Simulation summary

Task: estimate the PET-OMat-S (machine-learned potential) result for a (110) slab of V3Cr2Ru in #123 (8.2 Å thin film).
Answer: γ_surf 3.0 J m-2

Q: What does TASK give for a neutral Zn vacancy (site 1 of 2) in Mg3Zn3S5Se in Cm (36-atom cell)?
A: The calculated maximum bandgap in the neighbourhood of the Fermi energy is 2.017 eV and the calculated highest occupied to lowest unoccupied eigenvalue gap is 2.017 eV.

Task: estimate the SevenNet-0 (machine-learned potential) result for CsTiTe2 in #15.
Answer: B_0 12 GPa

Q: What does DFT-r2SCAN give for Ga substituting for Si (site 3 of 3) in Si4GeSn3 in Pmm2 (1 in 16)?
A: The unit-cell parameter a is 4.175 angstrom, the b-axis length is 8.220 angstrom, the c is 5.964 angstrom, the average distance from the impurity site to the 4 nearest atoms is 2.522 angstrom and the relative change in volume per atom is 0.336 %.

Q: What does SevenNet-l3i5 (machine-learned potential) give for O substituting for N (site 1 of 3) in ZrNb2N3 in P-6m2 (1 in 24)?
A: The substitutional energy is -1.2 eV.

Task: estimate the DFT-PBEsol result for Pd3CuGa2 in #15.
Answer: DOS within ~0.4 eV of E_F 0.266 states/eV per atom

Task: estimate the TASK result for FeWO4Cl in #129 (remark: not the ground state).
Answer: maximum local spin moment 4.219 μB

Task: estimate the DFT-PBEsol result for a Ge substitutional on Si (next to 8 Mo and 2 Si) in tetragonal pentamolybdenum trisilicide (1/18 substitution).
Answer: substitutional energy 0.9 eV

Task: estimate the PET-OMAD-S (machine-learned potential) result for Ca3PBr3 in Pm-3m.
Answer: B_0 41 GPa

Task: estimate the HSEsol result for Bi3Te2S in #164.
Answer: calculated highest occupied to lowest unoccupied eigenvalue gap 0.039 eV

Q: What does N12 give for a (010) slab of Sr4RhAg in #15 (14.4 Å thin film)?
A: The DOS within ~0.2 eV of E_F is 0.679 states/eV per atom.

Task: estimate the mBEEF result for ScNbAs in #129.
Answer: DOS within ~0.4 eV of E_F 0.618 states/eV per atom

Task: estimate the PET-OMat-S (machine-learned potential) result for the (010) surface of HfTiMo2N4 in C2/m (7.2 Å film).
Answer: γ_surf 1.9 J m-2

Q: What does DFT-r2SCAN give for a Cl substitutional on O (site 4 of 5) in rubidium lanthanum tungstate in #12 (1/16 substitution) (remark: doubtful: two programs disagree under PBEsol)?
A: The maximum local spin moment is 0.371 μB.

Q: What does HISS give for a Mn substitutional on Ti in orthorhombic lanthanum titanium trioxide (1/8 substitution)?
A: The net spin magnetization integrated over the cell is 3 μB and the maximum local spin moment is 4.360 μB.

Task: estimate the r²SCAN+SOC result for Bi substituting for Al (site 1 of 2) in D022 NbAl3 in I4/mmm (1 in 27).
Answer: DOS within ~0.4 eV of E_F 0.217 states/eV per atom